Simulation summary

At the hybrid DFT (HSE06) level, Sr substituting for La in LaPdSi in P213 (1 in 8) shows an electronic DOS in a window of about ±0.4 eV centered on the Fermi energy of 0.415 states/eV per atom.

At the hybrid DFT (HSE06) level, a neutral vacant P site (Va_P) (site 4 of 8) in Nb5Ta3P8 in No. 8 (32-atom cell) shows an electronic DOS in a window of about ±0.4 eV centered on the Fermi energy of 0.243 states/eV per atom.

At the DFT (r2SCAN) level, ZnPd14As in No. 38 shows an electronic DOS in a window of about ±0.4 eV centered on the Fermi energy of 1.043 states/eV per atom.

At the DFT (r2SCAN) level, Zr2Zn3Sn3 in Pmmm shows an electronic DOS in a window of about ±0.4 eV centered on the Fermi energy of 0.444 states/eV per atom.

At the MS0 level, a neutral vacant Pt site (Va_Pt) in Ga3PtBa in No. 107 (25-atom cell) shows an electronic DOS in a window of about ±0.4 eV centered on the Fermi energy of 0.460 states/eV per atom.

According to DFT-PBEsol, a Nb atom occupying a Ti lattice site (Nb_Ti) in InRhIrTi in No. 119 (1 in 8) has an electronic DOS in a window of about ±0.4 eV centered on the Fermi energy of 0.389 states/eV per atom.

At the r2SCAN+SOC level, Co4WNb in No. 164 shows an electronic DOS in a window of about ±0.4 eV centered on the Fermi energy of 1.409 states/eV per atom.

At the DFT-PBEsol level, a neutral Mg-on-Zn antisite in a sheet of MgZnBi (24-atom cell) shows an electronic DOS in a window of about ±0.4 eV centered on the Fermi energy of 0.222 states/eV per atom.

At the DFT-PBEsol level, Zn5Pt6Zr in No. 12 shows an electronic DOS in a window of about ±0.4 eV centered on the Fermi energy of 0.255 states/eV per atom.

At the DFT (r2SCAN) level, Y2Sb in No. 139 shows an electronic DOS in a window of about ±0.4 eV centered on the Fermi energy of 1.003 states/eV per atom.

At the DFT-PBEsol level, a Ga atom occupying an In lattice site (Ga_In) (site 1 of 2) in In4BSb5 in No. 8 (1 in 12) shows an electronic DOS in a window of about ±0.4 eV centered on the Fermi energy of 0.084 states/eV per atom.

At the hybrid DFT (HSE06) level, a Ge atom occupying an As lattice site (Ge_As) in Pd7MgAs2Te2 in No. 139 (1 in 4) shows an electronic DOS in a window of about ±0.4 eV centered on the Fermi energy of 0.329 states/eV per atom.

According to DFT-PBEsol, a neutral vacant C site (Va_C) (next to 1 Ge and 3 Si) in GeSi3C in No. 8 (40-atom cell) has an electronic DOS in a window of about ±0.4 eV centered on the Fermi energy of 0.188 states/eV per atom.

At the DFT-PBEsol level, O substituting for N in Ba8AuN2 in P-1 (1 in 6) shows an electronic DOS in a window of about ±0.4 eV centered on the Fermi energy of 0.971 states/eV per atom.

According to DFT-PBEsol, NbTi2Zr2N5 in No. 166 has an electronic DOS in a window of about ±0.4 eV centered on the Fermi energy of 0.397 states/eV per atom.

At the DFT (r2SCAN) level, a Si atom occupying a Ge lattice site (Si_Ge) in Ru7Sc4Ge6 in No. 229 (1 in 12) shows an electronic DOS in a window of about ±0.4 eV centered on the Fermi energy of 0.704 states/eV per atom.

At the N12 level, Ga4Cu3IrSr2 in No. 115 shows an electronic DOS in a window of about ±0.4 eV centered on the Fermi energy of 0.503 states/eV per atom.

At the DFT-PBEsol level, NaHf3O6 in Cm shows an electronic DOS in a window of about ±0.4 eV centered on the Fermi energy of 0.306 states/eV per atom.

At the LAK level, Nb3In in Pm-3n shows an electronic DOS in a window of about ±0.4 eV centered on the Fermi energy of 1.290 states/eV per atom.

At the AM05 level, Pd6WMg in No. 123 shows an electronic DOS in a window of about ±0.4 eV centered on the Fermi energy of 0.467 states/eV per atom.

According to BEEF-vdW, a neutral vacant Pd site (Va_Pd) (site 3 of 5) in In3AuPd12 in No. 123 (32-atom cell) has an electronic DOS in a window of about ±0.4 eV centered on the Fermi energy of 0.780 states/eV per atom.

According to BEEF-vdW, neutral H at an interstitial site (H_i) in Au2Ca in No. 74 (24-atom cell) has an electronic DOS in a window of about ±0.4 eV centered on the Fermi energy of 0.327 states/eV per atom.

According to DFT (r2SCAN), a Zn atom occupying an Au lattice site (Zn_Au) in AuNiPd2 in No. 123 (1 in 8) has an electronic DOS in a window of about ±0.4 eV centered on the Fermi energy of 0.775 states/eV per atom, a net spin magnetic moment per cell of 11.67 Bohr magnetons and a max. atomic spin moment ms of 1.027 Bohr magnetons.

At the DFT-PBEsol level, Sc3FeSi3 in C2/m shows an electronic DOS in a window of about ±0.4 eV centered on the Fermi energy of 0.657 states/eV per atom.

At the SCAN+rVV10 level, Hf substituting for Y (next to 2 C and 1 N) in Y8C3N in R-3m (12.5% Hf) shows an electronic DOS in a window of about ±0.4 eV centered on the Fermi energy of 0.715 states/eV per atom.

According to MS-PBEl, AgAuYCa in No. 216 has an electronic DOS in a window of about ±0.4 eV centered on the Fermi energy of 0.640 states/eV per atom.

According to DFT-PBEsol, GaAl11Cu6Ir6 in No. 1 (close pair) has an electronic DOS in a window of about ±0.4 eV centered on the Fermi energy of 0.097 states/eV per atom.

According to hybrid DFT (HSE06), In substituting for Zn (next to 3 Hf, 8 Ni and 3 Zn) in HfNi3Zn2 in P-3m1 (1 in 12) has an electronic DOS in a window of about ±0.4 eV centered on the Fermi energy of 0.431 states/eV per atom.

According to hybrid DFT (HSE06), a Cl atom occupying an O lattice site (Cl_O) (next to 2 Ir and 1 W) in WIrO5 in No. 38 (1 in 20) has an electronic DOS in a window of about ±0.4 eV centered on the Fermi energy of 0.152 states/eV per atom.

According to DFT (r2SCAN), La2ScPt4Ga3 in P-4m2 has an electronic DOS in a window of about ±0.4 eV centered on the Fermi energy of 0.644 states/eV per atom.

At the BEEF-vdW level, a Re atom occupying a Mo lattice site (Re_Mo) (6-fold site) in Mo5Ge3 in No. 15 (1 in 20) shows an electronic DOS in a window of about ±0.4 eV centered on the Fermi energy of 0.753 states/eV per atom.

According to hybrid DFT (HSE06), Mn2FeCa4C5 in No. 12 has an electronic DOS in a window of about ±0.4 eV centered on the Fermi energy of 0.306 states/eV per atom, a spin polarisation near the Fermi level of -50.90 % and a max. atomic spin moment ms of 3.598 Bohr magnetons.